First-principles data

alpha-arsenic triselenide, point defect Sb_Se, on the 4e site with 2 As neighbours at a mean 2.45 Å by r2SCAN+rVV10 → distance from the Sb atom to its nearest neighbour, Se (charge +3) 2.69 Å, displacement of the Sb atom from the lattice site (charge +3) 1.86 Å, distance from the Sb atom to its nearest neighbour, As (charge +1) 2.74 Å, displacement of the Sb atom from the lattice site (charge +1) 0.50 Å, distance from the Sb atom to its nearest neighbour, As (charge 0) 2.69 Å, displacement of the Sb atom from the lattice site (charge 0) 0.30 Å
amorphous Ga-Zn mixed oxide with a molar Ga-to-Zn ratio of 2:1, H atom (neighbours Zn at 1.74 Å (which has 4 O), Zn at 1.79 Å (3 O), Zn at 2.07 Å (4 O); nearest O at 2.46 and 2.54 Å) at interstitial H (charge 0; as H on metal; nearest metals Zn at 1.7 Å, Zn at 1.8 Å, Zn at 2.1 Å, Ga at 3.3 Å and Ga at 3.5 Å) by LAK on r2SCAN geometries (remark: a learned potential made the glass; this form is never the stable one in HSE06) → isotropic ¹H hyperfine coupling 424 MHz, principal ¹H hyperfine value (smallest in size) 423 MHz, principal ¹H hyperfine value (middle in size) 424 MHz, principal ¹H hyperfine value (largest in size) 426 MHz
titanium disilicide (space group Fddd), C54 structure, axes b < a < c, in tension along [010], other stresses relaxed by DFT (PBEsol) (remark: not checked against measurements) → engineering tensile strain at the peak stress 20 %
Si(100)-(2×1), with one F on each dimer atom, O atom (bonded to Mo, and to Si of the surface) of intact adsorbed MoO2Cl2, coverage 0.85 per nm² by r2SCAN ΔSCF on r2SCAN+rVV10 geometries (remark: not checked against measurements; a bond of the surface opens) → initial-state part of the O 1s shift (relative to O bonded to Mo in gaseous MoO2Cl2) 0.29 eV
gaseous PO(OH)2, name: dihydroxooxophosphorus by binary-encounter-Bethe (BEB) theory on Hartree-Fock orbitals with an ωB97M-V threshold (remark: not checked against measurements) → electron-impact ionization rate coefficient (Maxwellian electrons, kT = 2 eV) 9.2e-17 m³/s, electron-impact ionization rate coefficient (Maxwellian electrons, kT = 3 eV) 8e-16 m³/s, electron-impact ionization rate coefficient (Maxwellian electrons, kT = 5 eV) 6e-15 m³/s, electron-impact ionization rate coefficient (Maxwellian electrons, kT = 10 eV) 3.8e-14 m³/s
SiO2 on relaxed Si0.5Ge0.5(001), mean line of the regular Ge atoms inside the Si0.5Ge0.5 in a stack by PBEsol on HSE06 geometries (remark: one small model of the interface; the alloy is an ordered stand-in) → standard deviation over atoms of the initial-state Ge 2p shift 0.03 eV
gas-phase silyl group transfer between AlH(CH3)2 and SiH4 producing Al(SiH3)(CH3)2 and H2 by transition-state theory with Eckart tunneling on r2SCAN-D4//ωB97X-D3(BJ) (remark: not checked against measurements) → log10 of the rate constant in cm³ molecule⁻¹ s⁻¹ (100 °C, high-pressure limit) -23.7, log10 of the rate constant in cm³ molecule⁻¹ s⁻¹ (200 °C, high-pressure limit) -21.5, log10 of the rate constant in cm³ molecule⁻¹ s⁻¹ (300 °C, high-pressure limit) -19.9, log10 of the rate constant in cm³ molecule⁻¹ s⁻¹ (400 °C, high-pressure limit) -18.8
bare TiN(100) slab, reaction WF6 → WF5* + F* at a full inhibitor layer of aniline (bound by aniline → C6H6N* + ½ H2; 4.5 per nm²), less one molecule per cell,, 1.78 nm² cell by r2SCAN+rVV10 → Bader charge of the reacting W atom at the transition state 2.48 e, Bader charge of the reacting F atom at the transition state -0.73 e
gaseous Si2HCl5, name: pentachlorodisilane by r2SCAN-D4//ωB97X-D3(BJ) (remark: this method's mean absolute error is over its lab check's limit) → vertical ionization energy 9.98 eV, adiabatic electron affinity 1.23 eV
H2S adsorbed on bare monoclinic ZrO2(-111), coverage 0.75 per nm², intact by r2SCAN+rVV10 (remark: at best metastable, as a reacted form is lower in r2SCAN+rVV10) → shortest bond from adsorbate S to surface Zr 2.85 Å, shortest hydrogen bond (S-H···O, from the adsorbate's H to the acceptor) 1.84 Å, largest change in S-H bond length on adsorption 0.042 Å
germanium, point defect N_Ge, charge -1 by r2SCAN meta-GGA (remark: sensitive to a small gap between the defect's levels) → stretching force constant between N and Ge (the 4 nearest Ge) 1.9 eV/Å²
InGaZnO4 (amorphous, low density, 5.53 g/cm³), O atom (of a hydroxyl; neighbours Zn at 2.05 Å (which has 5 O), In at 2.22 Å (6 O), In at 2.25 Å (6 O); H at 0.967 Å; 0.97 Å from the defect) at interstitial H (charge +1; as a hydroxyl; nearest metals Zn at 2.6 Å, In at 2.7 Å, In at 2.8 Å, Ga at 3.2 Å and Ga at 3.2 Å) by LAK on r2SCAN geometries (remark: such values missed their lab check; a learned potential made the glass; includes a lasting rearrangement of the glass) → quadrupole coupling C_Q of ¹⁷O -6.82 MHz, field-gradient asymmetry η 0.21